At the DFT-HSE06 level, a statistically disordered mixed crystal of CuIn<sub>0.65</sub>Al<sub>0.35</sub>Te<sub>2</sub> [I-42d] shows a band gap to the lowest conduction band at (0.5, 0.5, 0) on the Brillouin zone boundary of 1.69 eV.

At the r2SCAN with HSE06 band edges level, a strontium vacancy in Sr<sub>2</sub>CuGaO<sub>3</sub>S [P4/nmm] (2c position, (x, y, z) = (0.25, 0.25, 0.41), growth chemical potentials minimizing the defect's E<sub>form</sub>) (remark: further charges may be stable) shows a formation energy (E<sub>F</sub> = E<sub>g</sub>/2) of 1.46 eV.

According to DFT-HSE06, Nb on Ti's site in Ti3Sn7O20 [Cmmm] (site 4l at 0 0.5 0.3) (remark: further charges may be stable) has a transition level ε(+1/0) measured from the VBM of 2.88 eV and a transition level ε(+1/0) measured down from the CBM of 0.82 eV.

At the r2SCAN+rVV10 level, the Ag<sub>2</sub>HgGeTe<sub>4</sub>(110) surface [I-4] (AgGeTe<sub>2</sub>-terminated, with Te beneath) shows a vacuum work function of 4.9 eV.

At the DFT-HSE06 level, the SnMoF<sub>5</sub>(010) surface [C2/c] (Sn-terminated, with 2 F, F, 2 F and 2 Mo beneath, from the bulk band edges) shows an ionization potential of 5.1 eV.

According to DFT-r2SCAN, the Ni3Sn-type lanthanum trialuminide(10-10) surface (La-terminated, with Al beneath) has a vertical relaxation of surface lanthanum (negative towards the centre of the slab) of -0.18 Å.

At the DFT-r2SCAN level, Ca<sub>2</sub>La<sub>2</sub>Pd<sub>15</sub> [R-3m] shows a ΔE<sub>f</sub> of -0.6 eV atom⁻¹.

At the DFT-r2SCAN level, a statistically disordered mixed crystal of Fe<sub>0.75</sub>Ni<sub>0.25</sub>Si [P2<sub>1</sub>3] shows a mean magnitude of m<sub>s</sub>(Fe) inside atomic spheres of 0.84 Bohr magnetons and a mean magnitude of m<sub>s</sub>(Ni) inside atomic spheres of 0.09 Bohr magnetons.

According to DFT-r2SCAN, the (10-10) surface of YAu2Ga [P63/mmc] (ending in half a plane of Ga over YAu2) has a vacuum work function of 4.0 eV.

At the r2SCAN with HSE06 band edges level, interstitial oxygen in orthorhombic perovskite strontium hafnium oxide [Pnma] (growth conditions most conducive to defect formation) (remark: further charges may be stable) shows a defect formation energy ΔH<sub>D</sub>,q (q = +2, E<sub>F</sub> = E<sub>V</sub>) of 1.21 eV, a defect formation energy ΔH<sub>D</sub>,q (q = +1, E<sub>F</sub> = E<sub>V</sub>) of 1.42 eV, a defect formation energy ΔH<sub>D</sub>,q (q = 0, E<sub>F</sub> = E<sub>V</sub>) of 2.23 eV, a defect formation energy ΔH<sub>D</sub>,q (q = -1, E<sub>F</sub> = E<sub>V</sub>) of 5.00 eV and a defect formation energy ΔH<sub>D</sub>,q (q = -2, E<sub>F</sub> = E<sub>V</sub>) of 7.71 eV.

According to r2SCAN+rVV10, the Hf<sub>2</sub>Zr<sub>3</sub>P<sub>2</sub>Te<sub>4</sub>(0001) surface [R-3m] (Te-terminated, with Hf beneath) has a vertical relaxation of surface tellurium (negative towards the centre of the slab) of 0.00 Å.

According to r2SCAN with HSE06 band edges, a substitutional cerium impurity at the bismuth site in Bi<sub>4</sub>V<sub>2</sub>O<sub>11</sub> [Cm] (4b lattice site, (x, y, z) = (0, 0.16, 0), growth limit where this defect forms most easily) (remark: The perfect crystal gains by a distortion that a defect or a carrier set off in another calculation, so it is probably unstable at 0 K, and these numbers are for the undistorted form) has a defect formation energy ΔH<sub>D</sub>,q (q = +1, E<sub>F</sub> = E<sub>V</sub>) of -1.32 eV, a defect formation energy ΔH<sub>D</sub>,q (q = 0, E<sub>F</sub> = E<sub>V</sub>) of 0.73 eV and a defect formation energy ΔH<sub>D</sub>,q (q = -1, E<sub>F</sub> = E<sub>V</sub>) of 3.63 eV.

At the DFT-HSE06 level, the In<sub>2</sub>(C<sub>2</sub>O<sub>4</sub>)(SeO<sub>3</sub>)<sub>2</sub>·4H<sub>2</sub>O(001) surface [P-1] (O-terminated, with O and H beneath, from the bulk band edges) shows an ionization potential of 7.6 eV.

According to DFT-r2SCAN, a self-trapped hole in Cu2CdGeSe3S [Cm] (remark: no self-trapped carrier was found) has a polaron binding energy of 0.00 eV.

According to r2SCAN+rVV10, YbBiCl<sub>6</sub> [C2] has a shortest Yb–Cl bond length of 2.60 Å and a shortest Bi–Cl bond length of 2.71 Å.

At the r2SCAN+rVV10 with HSE06 band edges level, a silver vacancy in AgGa<sub>2</sub>AsSe<sub>2</sub> [I-4m2] (growth conditions most conducive to defect formation) (remark: further charges may be stable) shows a formation energy (E<sub>F</sub> = E<sub>g</sub>/2) of 0.23 eV.